DFT results

Within AM05, tetragonal SrPdO2 (P4/mmm) (-1% isotropic strain within the (100) plane) is found to have a DOS near E_F (about ±0.2 eV) of 0.518 states/eV per atom and a mean carrier speed at the Fermi energy of 2.601 10⁵ m/s.
Within PBE, orthorhombic ordered PbZr0.5Hf0.5O3 (Pmm2) is found to have a m_h* (harmonic average over directions) of 0.616 m_0.
PtSnSe (P213) was studied in vdW-DF-cx (remark: doubtful: it includes the strain energy of another functional's geometry), where its E_f equals -0.53 eV per atom.
Within PBE, hexagonal Na2LiSbO4 (P-6m2) (+0.5% isotropic strain within the (0001) plane) is found to have an atomic volume of 13.7 Å³ per atom.
HgCdSeTe (P3m1) was studied in Stillinger-Weber (force field), where its polycrystalline shear modulus in the Voigt-Reuss-Hill approximation equals 20.35 GPa, its Hill-averaged Young's modulus equals 53.34 GPa, its elastic stiffness constant C11 equals 74.38 GPa, its elastic stiffness constant C12 equals 33.26 GPa, its elastic stiffness constant C13 equals 31.51 GPa and its elastic stiffness constant C33 equals 81.02 GPa.
Within PBEsol, a two-dimensional structure of BiInSb4Te9 (strained +1.6% along both in-plane axes) (remark: doubtful) is found to have a conduction band minimum below the vacuum level of 4.63 eV.
Within PBE, NiAs-type MoN (+2% strain along [1-100], no Poisson relaxation) is found to have a strain energy of 6.517 meV per atom and a uniaxial stress (+ tensile, − compressive) of 10.71 GPa.
Within PBE+D3(BJ), orthorhombic MgSiN2 (-1.2% isotropic strain within the (010) plane) is found to have a strain energy of 2.718 meV per atom and a half-trace of the in-plane stress tensor (compression negative) of -3.229 GPa.
rutile TiO2 (P42/mnm) was studied in GW (G0W0@PBE), where its theoretical E_gap equals 3.07 eV. Experiment gives it a band gap of 3.0 eV (rutile, direct).
tetragonal ordered Ba0.5Sr0.5NbO3 (P4/mmm) (at a pressure of 20 GPa) was studied in PBEsol, where its DOS near E_F (about ±0.2 eV) equals 0.221 states/eV per atom.
Within WC, a two-dimensional structure of ordered Sn0.5Ge0.5S0.5Se0.5 (uniaxial strain ε_xx = +2%, x ∥ shortest lattice vector) is found to have an ionization potential of 4.79 eV.
Within PBE+D3(BJ), trigonal S (P3221) (uniaxially strained by +3% along [1-100]) is found to have a strain energy of 0.218 meV per atom and a uniaxial stress (+ tensile, − compressive) of 0.257 GPa.
A two-dimensional structure of ordered Hf0.5Zr0.5SSe (strained +1% along both in-plane axes) was studied in optB88-vdW (remark: doubtful), where its conduction band minimum below the vacuum level equals 5.33 eV.
Within r²SCAN, tetragonal ZnP4 (P41212) is found to have an E_f of -0.15 eV per atom.
rhombohedral NaLiZrMoO6 (R3) was studied in PBEsol (remark: doubtful), where its m_h* (harmonic average over directions) equals 2.731 m_0.
orthorhombic ordered W0.25Mo0.75S1.5Se0.5 (Pmm2) was studied in r2SCAN+D3(BJ), where its m_h* (harmonic average over directions) equals 0.767 m_0.